amorphous InGaZnO4 (cooled at 3 K/ps), Zn atom (neighbours O at 1.92, 1.99, 2.04 and 2.16 Å; nearest metal In at 2.80 Å), defect-free, quenched sample 6; HSE06 ΔSCF on r2SCAN geometries (remark: not checked against measurements; a learned potential made the glass); ΔBE(Zn 2p) relative to the Zn mean in the defect-free film 0.21 eV
OH-terminated α-cristobalite SiO₂(101) with 4.9 OH nm⁻² as single silanols, reaction Zn-O-H* + InMe3 → Zn-O-InMe2* + CH4 (next cycle's ligand exchange; following O-H* + ZnMe2 → O-ZnMe* + CH4 and then O-ZnMe* + H2O → O-Zn(OH)* + CH4; the grafted Zn is bonded to one O and one OH of the surface), computational cell spanning 1.63 nm^2; transition-state theory on HSE06-D3(BJ)//r2SCAN+rVV10 (remark: r2SCAN+rVV10 missed its lab check on barriers; a lower path may exist); log10 of the barrier-crossing rate in s⁻¹ per vacant site from the gas phase at 200 °C and 1 Torr 2.3; log10 of the barrier-crossing rate in s⁻¹ per vacant site from the gas phase at 300 °C and 1 Torr 2.1; log10 of the barrier-crossing rate in s⁻¹ per vacant site from the gas phase at 400 °C and 1 Torr 1.9; decadic logarithm of the unimolecular rate constant (s⁻¹) for reaction of the adsorbed complex at 100 °C 1.0; decadic logarithm of the unimolecular rate constant (s⁻¹) for reaction of the adsorbed complex at 200 °C 3.5; decadic logarithm of the unimolecular rate constant (s⁻¹) for reaction of the adsorbed complex at 300 °C 5.1
reaction SiH₃CH₃* → CH₃* + SiH₃* on Ni/Si-terminated NiSi(111) precovered with 0.6 iPr-dad per nm², 1.54 nm² cell, iPr-dad: 1,4-diisopropyl-1,4-diazabutadiene; harmonic transition-state theory on rev-vdW-DF2 (remark: this method missed its lab check on clean surfaces' barriers; an adsorbed state may be short-lived; a lower path, on which other bonds change too, may exist); log10(k_1/s⁻¹), forward step, T = 200 °C -6.4; log10(k_1/s⁻¹), forward step, T = 300 °C -3.3; log10(k_1/s⁻¹), forward step, T = 400 °C -1.1
HfO₂/SiO₂/(110) Si heterostructure, O atom (bonded to 2 Si at 1.63 to 1.64 Å with an angle of 136°; 5.8 Å from the defect's centre; 1.5 Å into the amorphous SiO2 from the SiO2/HfO2 interface nearest the channel's lower face) at interstitial H (charge +1; 0.2 Å into the amorphous SiO2 from the SiO2/HfO2 interface nearest the channel's lower face) in a stack; PBEsol ΔSCF on HSE06 geometries (remark: atoms' shifts narrowly missed their lab check; one small model of the interface); ΔBE (O 1s, same atom, with defect minus without) 0.08 eV; initial-state O 1s binding energy shift relative to the same atom in the defect-free structure 0.10 eV; screening part of the defect-induced O 1s core-level shift (same atom, with vs. without the defect) -0.02 eV